{"compound": "initially bare TiN(100), then modified (N replaced by 3 F: 1.4 per nm²)", "system": "recoil ejection of F from the surface, kick along the outward normal to the F atom, which has 1 F-Ti bond to the surface and is outermost, 0.71 nm² cell at 0 K, one trajectory after a recoil of 6.491 eV", "method": "r2SCAN molecular dynamics", "remark": "the fragment may still share charge with the slab where its flight was stopped", "E_kin,⊥ of the F atom at 6.87 fs [eV]": 5.27, "E_kin,⊥ of the F atom at 14.75 fs [eV]": 3.83, "E_kin,⊥ of the F atom at 22.35 fs [eV]": 2.96, "E_kin,⊥ of the F atom at 32.77 fs [eV]": 2.28, "E_kin,⊥ of the F atom at 44.36 fs [eV]": 1.96}
{"compound": "Si₀.₅Ge₀.₅(100)-(2×1):H surface (initially one H per dimer atom) with HF added at a coverage of 0.8 nm⁻²", "system": "recoil ejection of F from the surface, F atom 0.76 Å below the topmost atom, with 1 F-Si bond to the surface, 8.212 eV recoil along the outward surface normal, 1.22 nm² cell, 0 K, single trajectory", "method": "r2SCAN molecular dynamics", "E_kin,⊥ of the F atom at 64.56 fs [eV]": 1.07, "E_kin,⊥ of the F atom at 81.06 fs [eV]": 0.93}
{"compound": "F-modified (100) Si (2×1 reconstruction, starting termination of one H per dimer atom, 1.7 F-for-H substitutions per nm²)", "system": "recoil ejection of F from the surface, PKA: outermost F with 1 F–Si bond to the surface, E_PKA = 6.778 eV, direction: outward normal, cell: 1.18 nm², temperature: 0 K, one trajectory", "method": "r2SCAN molecular dynamics", "E_kin,⊥ of the F atom at 6.78 fs [eV]": 5.22, "E_kin,⊥ of the F atom at 14.87 fs [eV]": 3.39, "E_kin,⊥ of the F atom at 23.87 fs [eV]": 2.18, "E_kin,⊥ of the F atom at 35.87 fs [eV]": 1.41, "E_kin,⊥ of the F atom at 49.37 fs [eV]": 1.03}
{"compound": "fluorinated m-HfO₂(1̄11) slab with F coverage of 18.3 nm⁻²", "system": "recoil ejection of F from the surface, F sitting 0.78 Å below the top atom, 2-fold coordinated to substrate Hf, one run after a 8.674 eV kick straight out along the normal, lateral cell area 1.31 nm², 0 K", "method": "r2SCAN molecular dynamics", "E_kin,⊥ of the F atom at 5.89 fs [eV]": 7.37, "E_kin,⊥ of the F atom at 12.54 fs [eV]": 5.33, "E_kin,⊥ of the F atom at 19.02 fs [eV]": 3.93, "E_kin,⊥ of the F atom at 28.17 fs [eV]": 2.72, "E_kin,⊥ of the F atom at 38.96 fs [eV]": 2.03, "E_kin,⊥ of the F atom at 51.13 fs [eV]": 1.65}